When Pt3Ge2 (space group Cmcm) is calculated with r2SCAN, the net magnetic moment μ is 0.00 μ_B/atom.
We ran r2SCAN+rVV10 on WMoO6 (space group Pc, no. 7) and found that its theoretical direct band gap is 2.25 eV.
When Sc3CuAl3Ge2 (space group P-62m, no. 189) is calculated with r2SCAN, the volume is 17.2 Å³/atom.
We ran r2SCAN on KGeP (space group P63mc) and found that its volume is 25.3 Å³/atom.